Computed values

According to r²SCAN+rVV10, polar orthorhombic (Pca21) ZrO2 with uncompensated vacancies on 1.56% of the O sites ((001) film at -2% biaxial strain, Zr32O63 cell, uniform polarization reversal with the polar and spacer layers swapping roles) has an average anion displacement relative to the cations of 0.613 Å and a path-averaged Z* per anion of -2.08 e.
According to LAK on r²SCAN geometries, an O atom (bonded to 3 In and 1 Ga; 2.92 Å from the defect) at an O vacancy with one H 3.1 Å away (charge -1; as H on metal; the missing O was bonded to 4 In; the metals nearest to the vacant site are In at 1.7 Å, In at 1.9 Å, In at 2.2 Å, In at 3.1 Å and In at 3.7 Å) in amorphous InGaZnO_x (In/Ga/Zn molar ratio 10/1/1) (remark: such values missed their lab check; a learned potential made the glass; it may ionize in a larger cell; metals trap two of the electrons, and in HSE06 such forms are almost never as stable as charge +1) has a C_Q(¹⁷O) of 2.69 MHz.
At the HSE06-D3(BJ)//r²SCAN+rVV10 level, the reaction H2O(g) → OH* + H* (dissociative adsorption) at two atoms of one trimer (bare As and bare As) on bare (111)B face of GaAs reconstructed with 2×2 periodicity (lateral cell area of 1.66 nm²) (remark: r2SCAN+rVV10 missed its lab check on barriers) shows a transition-state energy relative to the adsorbed state of 2.73 eV, an energy of the transition state above the separated reactants of 2.46 eV and an energetic span of the reaction path (largest rise from any state to a later one) of 2.73 eV.
According to DFT (r2SCAN), an In atom (bonded to 4 O; to 5 O without the defect; 2.60 Å from the defect) at an O vacancy (charge +2; the missing O was bonded to 2 In, 1 Ga and 1 Zn; nearest metals Zn at 2.0 Å, Ga at 2.5 Å, In at 2.6 Å, In at 2.7 Å and Ga at 2.8 Å) in amorphous InGaZnO_x (In/Ga/Zn molar ratio 2/1/2) (remark: not checked against measurements; a learned potential made the glass; without the cell's charged background, about 0.2 eV higher per unit of positive charge; with the core hole its sign may differ) has an In 1s BE shift (initial state only) vs. mean In BE of the defect-free film of 0.72 eV and an initial-state chemical shift of the In 1s XPS binding energy from the same atom's defect-free value of 0.48 eV.
At the DFT (r2SCAN) level, an In atom (bonded to 4 O; 3.79 Å from the defect) at an O vacancy holding two H (charge +2; as one H on metal and a hydroxyl; the missing O was bonded to 3 In and 1 Zn; nearest metals Zn at 1.8 Å, In at 2.2 Å, In at 2.3 Å, In at 2.8 Å and In at 3.0 Å) in amorphous In-Zn oxide (In:Zn = 1:1) (remark: such values missed their lab check, which had only other elements; a learned potential made the glass) shows a ¹¹⁵In nuclear quadrupole coupling constant (C_Q) of 313 MHz and an EFG asymmetry parameter η of 0.26.
According to DFT (r2SCAN), Br trapped at a vacancy of Ta in TaC [Fm-3m] (Br next to 5 Ta and 9 C, host C displaced off the lattice sites) has a lowest of the three local vibrational mode energies of Br (host atoms fixed) of 20 meV, a Br LVM energy (middle of 3 modes, fixed host) of 33 meV and a highest of the three localised-mode energies of bromine (frozen host) of 33 meV.
According to r²SCAN+rVV10, an N atom (in C2H6N; bonded to 2 C, and to Hf of the surface) of the adsorbed product of the step SiH(NMe2)3 → SiH(NMe2)2* + NMe2* on bare monoclinic HfO2(-111) (coverage 0.76 per nm²) (remark: the product may have lower forms) has a length of the N–C bond of 1.45 Å, a r(N_ads–Hf_surf) of 2.07 Å and a height h above the top non-H atom of the adsorbate-free slab of 1.3 Å.
According to DFT (r2SCAN), C on O's site next to interstitial H in HfZrO4 [Pc] (on the O site with 2 Hf + 1 Zr neighbours at a mean 2.11 Å, net spin 1 μB at charge 0 and 0 μB at charge -1, in a metastable form at charge -1) (remark: one charge is never the lowest (negative U); this method missed its lab check) has a (-1/0) defect level above the top of the valence band of 2.08 eV and a (-1/0) defect level below the bottom of the conduction band of 2.38 eV.
According to TASK on r²SCAN geometries, AlAs (F-43m) with Be on 1.56% of the Al sites (3.4×10²⁰ cm⁻³) (periodic array of neutral dopants, at the undoped r2SCAN lattice, no spin-orbit coupling) (remark: not checked against measurements) has a ratio of doped to pristine band group velocity at the Fermi level, with supercell folding corrected for of 0.97, a fraction of spectral weight remaining in the unfolded band at the Fermi surface (FS) of 94 %, a relative Be weight in the band's Fermi-surface states of 0.8 % and a pre-doping band weight on the replaced atom at EF of 0.2 %.
At the B3LYP-D4/C-PCM level, the second intermediate in the aqueous cleavage of the Si-N bond of Si(OSiH3)2(NH2)-NHSiH3 (a cluster model of silicon oxynitride) by two HF (3 further explicit waters, etchant at 1 mol/L, its parts already together, associative path; at this point: adduct) shows a d(Si–N) for the bond to the leaving group of 1.839 Å, an interatomic distance between Si and F in the new bond of 1.719 Å and a bond angle between the newly attached and departing groups of 88 °.
According to DFT (r2SCAN), the (110) surface of Ir [Fm-3m] (16.3 Å slab, relaxed in the 1×1 cell, cut between atomic planes 1.36 Å apart, for the outermost Ir atom) (remark: r2SCAN probably overstates the clean faces' magnetism) has an outward displacement from the ideal bulk position of -0.14 Å, an in-plane shift Δr∥ from the bulk lattice site of 0.00 Å, a Bader effective charge Q of -0.05 e and a d_min(Ir-Ir) of 2.603 Å.
According to r²SCAN with semicore states, a Zn atom (bonded to 4 O at 1.99 to 2.13 Å) in amorphous Ga-Zn oxide (Ga:Zn = 1:2) (defect-free, quenched sample 5) (remark: such values missed their lab check; a learned potential made the glass) has a ⁶⁷Zn NQCC (C_Q) of 27.5 MHz.
According to r²SCAN ΔSCF on r²SCAN+rVV10 geometries, a C atom (bonded to 3 H and C; one of 2 alike) of intact adsorbed iPrOH on pristine (010) facet of Pnma NiSi (smallest lattice constant b) (at a coverage of 0.89/nm²) (remark: not checked against measurements; the thin slab distorts; the surface is metastable, as it has a lower form; the hole is probably overscreened in this small cell) has a core-level C 1s binding-energy shift (relative to C bonded to 3 H and C in gaseous iPrOH, a mean over 2 such atoms, after adding the adsorbate-free surface's work function) of -0.41 eV and a final-state (screening) part of the C 1s shift (relative to C bonded to 3 H and C in gaseous iPrOH, a mean over 2 such atoms, after adding the adsorbate-free surface's work function) of -1.83 eV.
At the r²SCAN+rVV10 level, a rearranged form of fluorinated α-Al2O3(1-102), with terminal F and bridging F, after replacing 1.6 O per nm² by 2 F each (A = 1.22 nm² per surface cell) (remark: a rebuilt layer, which a real surface needn't reach) shows a number of back bonds broken in the simulation cell of 15.
According to ωB97M-V/SMD//B3LYP-D4, aqueous Si-Ge scission with HF2⁻ as the etching species (Si(OH)2F-GeH3 cluster for SiGe) (explicit solvation by 3 further H2O, 1 mol dm⁻³ etchant, by an associative mechanism) (remark: this method missed its lab check) has a relative Gibbs energy of the pre-reactive complex (25 °C, separated reactants as zero) of 15.3 kJ mol⁻¹, a Gibbs free energy of the first transition state (Si-F bond formation) relative to the separated reactants at 25 °C of 28.1 kJ mol⁻¹, a ΔG for forming the first intermediate, an adduct, from the separate reactants at 25 °C of 10.6 kJ mol⁻¹, a ΔG of TS2 vs. separated reactants (Si–Ge cleavage, 25 °C) of 40.6 kJ mol⁻¹, a G(INT2) − G(separated reactants) at 25 °C (bond broken, new group on the center) of 13.4 kJ mol⁻¹ and a free energy of the third transition state (3 hydrogen transfers) relative to the isolated reactants at 25 °C of 20.2 kJ mol⁻¹.
At the DFT (LDA) level, antipolar orthorhombic (Pbca) Hf0.5Zr0.5O2 with Sr on 3.12% of the cation sites and Ta on 6.25% of the cation sites (stress-free, one quasi-random Zr15Hf14Ta2SrO64 cell) (remark: not checked against measurements) shows a shortest cell edge in the pseudocubic setting of 4.975 Å, a pseudocubic lattice parameter bpc, with apc ≤ bpc ≤ cpc of 5.025 Å and a longest cell edge in the pseudocubic setting of 5.200 Å.